Computed values

titanium cluster (n = 4) on a bare alpha-phase Al<sub>2</sub>O<sub>3</sub>(0001) substrate, lowest form found, unreacted with the surface by r2SCAN+rVV10 (remark: this method missed its lab check; the flat form isn't level) -> energy gain per atom on clustering of isolated adatoms (positive if clustering is favorable) 0.55 eV, energy to remove one atom from the cluster as an isolated adatom 0.60 eV, energy per atom relative to the bulk metal 0.96 eV, cohesive energy per atom of the adsorbed cluster, including its bonding to the surface, vs. free atoms (positive = bound) 3.92 eV, E_2 + E_2 − E<sub>N</sub> (adsorbed clusters, N the total number of atoms) 0.83 eV
clean ruthenium (0001) surface, reaction Ru(EtCp)2 → C14H17Ru* + H* (by C-H scission; Ru(EtCp)2 = bis(ethylcyclopentadienyl)ruthenium) at a full inhibitor layer of pivalic acid (bound by tBuCOOH → C5H9O2* + ½ H2; 3.8 per nm²), 1.57 nm² cell, gas at 10 Pa by transition-state theory on rev-vdW-DF2//r2SCAN+rVV10 (remark: not checked against measurements; an unconfirmed saddle; the inhibitors move aside, over an unknown barrier; with estimated vibrations) -> Arrhenius activation energy for reaction from the adsorbed state (250 °C) 0.98 eV, log10 of the forward rate constant from the adsorbed state (s⁻¹) at 250 °C 3.3, base-10 logarithm of the reverse rate coefficient in s⁻¹ at 250 °C 9.1, log10 of the probability of reaction per gas-surface collision at 250 °C -10.4
Al<sub>2</sub>O<sub>3</sub> on In<sub>0.5</sub>Ga<sub>0.5</sub>As(001) with cation termination, O atom (bonded to 3 Al at 1.75 to 1.98 Å; 2.6 Å from the defect's centre; 5.8 Å into the amorphous Al2O3 from the interface) at an O vacancy (charge 0; 4.5 Å into the amorphous Al2O3 from the interface) in a stack by HSE06 hybrid DFT (remark: one small model of the interface; the alloy is an ordered stand-in) -> ground-state IAO charge of O -0.90 e
P-O acid hydrolysis of PH(O)(OCH<sub>2</sub>CH<sub>3</sub>)-OCH<sub>2</sub>CH<sub>3</sub> by H<sub>3</sub>O⁺(aq), 3 further explicit waters, etchant at 1 mol/L, associative path by B3LYP-D4/C-PCM (remark: this method missed its lab check; a lower path may exist; probably too high, as the hydronium must stay beside the bond) -> free energy difference at 25 °C between the two points that fix the ωB97M-V barrier (upper minus lower) 137.6 kJ/mol
polar orthorhombic (Pca21) ZrO2 with Ce on 6.25% of the cation sites, (001) film at +3% biaxial strain, one quasi-random Zr30Ce2O64 cell by r2SCAN meta-GGA (remark: not checked against measurements) -> mean static dielectric constant at fixed strain 32.2, ε<sub>zz</sub>^S (static, z along the film normal) 34.1, mean optical dielectric constant 5.13, static k value along the long a-axis at fixed strain 23.2, b-axis static k value at fixed strain 39.4, low-frequency dielectric constant along [001], the polar axis, at constant strain 34.1
defect-pyrochlore polymorph of PbZrO<sub>3</sub>, stress-free by DFT-LDA (remark: not checked against measurements; the defect-pyrochlore cell's phonons weren't tested) -> energy with the perovskite phase taken as zero 669.0 meV per formula unit
amorphous In-Ga-Zn oxide (In:Ga:Zn = 2:1:1), O atom (bonded to 3 In and 1 Ga; 3.88 Å from the defect) at an O vacancy (charge +2; the missing O was bonded to 3 In and 1 Zn; nearest metals In at 2.2 Å, In at 2.2 Å, In at 2.4 Å, Zn at 2.9 Å and In at 3.6 Å) by r2SCAN meta-GGA (remark: such values missed their lab check; a learned potential made the glass; includes a lasting rearrangement of the glass) -> ¹⁷O QCC (C_Q) 1.73 MHz, electric field gradient asymmetry parameter 0.53
one Fe atom on suspended single-layer 1H-TaS<sub>2</sub> with two vertically aligned S vacancies, one per face by r2SCAN+rVV10 on rev-vdW-DF2 geometries (remark: not checked against measurements; assumes that the spin changes freely; noisy, as this method makes the sheet falsely magnetic) -> energy barrier for passing through the monolayer from the landing site 1.60 eV
Si (Fd-3m) with Ga on 1.85% of the Si sites (9.2×10²⁰ cm⁻³), periodic array of neutral dopants, at the undoped r2SCAN lattice, no spin-orbit coupling by r2SCAN meta-GGA (remark: not checked against measurements) -> rms hole–impurity matrix element times supercell volume at momentum transfer 0.67 Å⁻¹, 0.38 eV from the band edge 44 eV Å³
amorphous InGaZnO4, O atom (neighbours Ga at 1.86 Å (which has 4 O), Zn at 1.91 Å (4 O), Zn at 1.97 Å (4 O); 2.43 Å from the defect) at interstitial H (charge 0; as H on metal; nearest metals Zn at 1.8 Å, Zn at 2.7 Å, Ga at 3.0 Å, Ga at 3.3 Å and Ga at 3.3 Å) by HSE06 on r2SCAN geometries (remark: a learned potential made the glass; this form is never the stable one in HSE06) -> atomic s spin population ρ<sub>s</sub> in the PAW sphere 0.007 electrons, α minus β p-electron population in the atom's PAW sphere 0.090 electrons
elementary step cyclo[C(CH)CHCHCHCH]* → cyclo[C(C)CHCHCHCH]* + H* on the Rh(211) surface by rev-vdW-DF2 (remark: not checked against measurements) -> surface reaction energy ΔE, each adsorbate in its own cell -0.41 eV
the gas-phase dissociation InMe3(thf)⁺ → InMe3⁺ + THF, thf: tetrahydrofuran by ωB97M-V//ωB97X-D3(BJ) (remark: not checked against measurements) -> E<sub>diss</sub> at 0 K 1.38 eV
a-In–Ga–Zn–O with cation ratio In:Ga:Zn = 1:3:6, Zn atom (bonded to 5 O at 1.99 to 2.25 Å), defect-free, quenched sample 2 by r2SCAN with semicore states (remark: such values missed their lab check; a learned potential made the glass) -> electric quadrupole interaction constant C_Q(⁶⁷Zn) 14.2 MHz
AlN (aluminum nitride), O substituting for N next to H in an interstitial position, charge +1, spin 1/2, about Cs symmetry, nucleus: Al with 4 N at 1.88 to 1.90 Å, 3.96 Å from the atom with the most spin, mean of 2 alike by PBEsol on HSE06 geometries (remark: this charge is never the stable one) -> Voronoi atomic spin population ρ 0.015 electrons
(101) face of alpha-cristobalite SiO<sub>2</sub> carrying 4.9 hydroxyls per square nanometre as single silanols, C atom (in C2H8HfInO3; bonded to 3 H and In; one of 2 alike) of the adsorbed product of the step Hf-O-H* + InMe3 → Hf-O-InMe2* + CH4 (earlier: HfCl4 binds at O-H and loses Cl as HCl, then H2O replaces the grafted group's Cl with OH, releasing HCl (three times)), coverage 0.61 per nm² by r2SCAN on r2SCAN+rVV10 geometries (remark: the product may have lower forms) -> ground-state Bader charge of C -0.29 e, final-state Bader charge of C, including the core-hole charge -1.19 e, ΔN<sub>Bader</sub> of the adsorbate (core-hole state minus ground state, overestimates charge transfer) 0.07, range of initial-state C 1s core-level shifts among like atoms (max − min) 0.16 eV
gas-phase DEA reaction SeCl<sub>4</sub> + e⁻ → SeCl<sub>3</sub> + Cl⁻ by CCSD(T)//ωB97X-D3(BJ) (remark: not checked against measurements) -> thermochemical threshold E<sub>th</sub>(0 K) -1.65 eV
monoclinic hafnium oxide, Mg substituting for Hf next to a vacancy on the O sublattice, charge +1, spin 1/2, on the O site with 3 Hf at a mean 2.08 Å, about C1 symmetry, nucleus: Hf with 7 O at 2.02 to 2.24 Å, 2.18 Å from the atom with the most spin by HSE06 hybrid DFT (remark: this charge is never the stable one; the isotropic part lacks core polarization) -> ¹⁷⁷Hf HFC principal value A<sub>ii</sub> (lowest in magnitude) -15.4 MHz, ¹⁷⁷Hf HFC principal value A<sub>ii</sub> (second largest in magnitude) -15.9 MHz, hafnium-177 hyperfine interaction tensor eigenvalue farthest from zero -17.6 MHz
PdPb2 (space group I4/mcm), r2SCAN structure by PBEsol + Boltzmann transport with a constant relaxation time (remark: the same calculation in r2SCAN missed its lab check on Hall coefficients for a constant mean free path; a component's sign depends on the scattering that is assumed) -> ordinary Hall coefficient for B ∥ a and ω<sub>cτ</sub> ≪ 1 at 295 K (R<sub>H</sub> < 0 for electrons) 0.298 ×10⁻¹⁰ m³/C, low-field ordinary R<sub>H</sub> (295 K, H ∥ c) -2.38 ×10⁻¹⁰ m³/C, 295 K ordinary Hall coeff. (low field, avg. over directions, − for electrons, + for holes) -0.594 ×10⁻¹⁰ m³/C
otherwise clean GaAs(001)-β2(2×4), reaction CH3* + H* → CH4(g) (recombinative desorption) at a threefold atom at the trench's edge and the dimer atom that it bears (Ga-CH3 and As-H), 2.55 nm² cell by RPBE//r2SCAN+rVV10 (remark: not checked against measurements; the surface rearranged as it relaxed) -> ΔE to the non-interacting products (reaction energy) -0.53 eV, ΔE<sub>r</sub> to the adsorbed product state, prior to desorption -0.39 eV, energy of desorption of the gaseous product -0.15 eV
gas-phase reaction PH2(SMe) → PH2 + SMe by a collision-limit estimate on ωB97M(2)//PBE0-D3(BJ) (remark: not checked against measurements) -> log10(k∞,max/s⁻¹) at 200 °C -11.7, log10(k∞,max/s⁻¹) at 300 °C -6.5, log10(k∞,max/s⁻¹) at 400 °C -2.9
V_O defect in the interface region of a-HfO<sub>2</sub> on a-In<sub>2</sub>O<sub>3</sub>, 6.5 Å into the amorphous In2O3 from interface 1 by HSE06 hybrid DFT (remark: one site in one model; one charge is only metastable; the glass itself may hold the carrier; a lower structure may be missing; this method missed its lab check) -> trap energy E<sub>T</sub> − E<sub>V</sub> for the +2/+1 transition, with respect to the a-In<sub>2</sub>O<sub>3</sub> valence band 2.52 eV, trap energy E<sub>T</sub> − E<sub>V</sub> for the +2/0 transition, with respect to the a-In<sub>2</sub>O<sub>3</sub> valence band 2.49 eV
a (110) superlattice of rutile TiO2 and SiO2, 1 and 1 cation planes in turn, stress-free, space group Pmm2, the ideal rutile cell's axes a ≤ b by r2SCAN+rVV10 (remark: not checked against measurements; the cell is polar, so this may be a frozen ferroelectric's response; undoped rutile TiO2 comes out much too soft) -> polarization P from ionic displacements and formal charges 6.4 μC cm⁻²
AlH(CH3CH(CH3)O) adsorbed on Al-terminated γ-TiAl(110) by rev-vdW-DF2 -> net atoms-in-molecules (AIM) charge of the adsorbate -0.56 e, adsorption-induced work function change at a coverage of one adsorbate per 1.37 nm² -0.30 eV, top harmonic vibrational frequency of the adsorbed species 3018 cm^-1
(2×1)-reconstructed Si(100) surface with one Si–NH<sub>2</sub> and one Si–H per dimer, all Si–NH<sub>2</sub> on the same side of the row, Cl atom (in ClH2Si; bonded to Si) of reacted SiH2Cl2 (split into ClH4NSi (with NH2 from the slab, with no bond to the surface) and Cl (on Si)), coverage 0.85 per nm² by PBEsol ΔSCF on r2SCAN+rVV10 geometries (remark: its lab check passed, but had no case like this; other products may be lower) -> chlorine 2p3/2 ionisation energy referred to the adsorbate-free surface's vacuum level after calibration against a single measured line 203.92 eV
SiC (space group P63mc), 4H polytype, in biaxial tension in (10-10), equal strains in the plane, free along its normal by r2SCAN meta-GGA -> interatomic distance of the most elongated Si-C neighbor pair at 10% applied biaxial strain 2.091 Å, interatomic distance of the most elongated Si-C neighbor pair at 12% applied biaxial strain 2.141 Å, interatomic distance of the most elongated Si-C neighbor pair at 14% applied biaxial strain 2.192 Å
β-Si<sub>3</sub>N<sub>4</sub> (0001) with surface densities of 6.0 nm⁻² for NH<sub>2</sub> and 6.0 nm⁻² for NH, C atom (in C13H17HfO; bonded to 3 C and Hf; one of 2 alike) of the adsorbed product of the step N-H* + Hf(MeCp)2Me(OMe) → N-Hf(MeCp)2(OMe)* + CH4, coverage 0.67 per nm² by HSE06 ΔSCF on r2SCAN+rVV10 geometries (remark: its lab check passed, but had no case like this; the product may have lower forms) -> carbon 1s ionisation energy referred to the adsorbate-free surface's vacuum level after calibration against a single measured line 289.17 eV
P21/c monoclinic phase of ZrO<sub>2</sub> with Ga dopants on 3.12% of cation sites and Ta co-dopants on 3.12%, stress-free, one quasi-random Zr30GaTaO64 cell by r2SCAN meta-GGA (remark: not checked against measurements) -> shortest lattice parameter of the pseudocubic cell 5.141 Å, median of the three pseudocubic lattice parameters 5.199 Å, longest pseudocubic axis 5.334 Å
gaseous MoOClI, name: chloroiodooxomolybdenum by ωB97M-V//ωB97X-D3(BJ) (remark: spin-contaminated) -> positive-ion energy change on relaxing from the neutral's geometry -0.21 eV
reaction cyclo[C(CH2CH3)CH2CHCHCHCH]* → PhEt* + H* on Mo(111), PhEt: ethylbenzene by r2SCAN+rVV10//rev-vdW-DF2 (remark: the same calculation in rev-vdW-DF2 missed its lab check) -> energy barrier for the surface reaction from the adsorbed initial state 0.25 eV
gas-phase dissociative electron attachment e⁻ + Rh(MeCp)(CO) → Rh(CO)⁻ + MeCp by r2SCAN-D4//ωB97X-D3(BJ) (remark: not checked against measurements; a ground state's spin is unsure) -> thermochemical threshold E<sub>th</sub>(0 K) 1.62 eV
amorphous In-Ga-Zn oxide (In:Ga:Zn = 1:2:1), Zn atom (neighbours O at 1.87, 1.87 and 2.04 Å; nearest metal Ga at 3.18 Å; 2.24 Å from the defect) at an O vacancy (charge +2; the missing O was bonded to 1 Ga and 3 Zn; nearest metals Zn at 2.2 Å, Zn at 2.4 Å, Ga at 2.7 Å, Zn at 2.9 Å and In at 3.5 Å) by HSE06 on r2SCAN geometries (remark: such values missed their lab check; a learned potential made the glass) -> electric quadrupole interaction constant C_Q(⁶⁷Zn) 47.0 MHz, electric field gradient asymmetry parameter 0.84
amorphous-phase Si<sub>2</sub>N<sub>2</sub>O, reaction Si-O + HF → Si-F + H-O of one molecule with one Si-O bond, at one 1.63 Å bond picked for a low transition state, with the attacked Si bonded to 3 O and 1 N, and the leaving O to 2 Si at an angle of 122° to the bond, at the transition state by r2SCAN+rVV10 (remark: a learned potential made the glass; the attacked bond doesn't fully break) -> net Bader charge of the silicon atom under attack 3.21 e, Bader charge on the leaving O atom -1.58 e, QTAIM charge of the molecule's F atom -0.80 e, QTAIM charge of the transferred H atom 0.71 e